Formula & Symmetry & Method & Result \\
\hline
trigonal Pd$_{3}$V$_{2}$S$_{8}$ & P-3m1, No. 164 & HSE06 with spin–orbit coupling & undoped conductivity over relaxation time (a, 900 K) 0.00021 ×10¹⁸ per Ω m s; undoped conductivity over relaxation time (c, 900 K) 0.00050 ×10¹⁸ per Ω m s \\
tetragonal AgAlSiTe$_{4}$ & I-4, No. 82 & HSE06 with spin–orbit coupling & undoped conductivity over relaxation time (900 K) 0.00029 ×10¹⁸ per Ω m s \\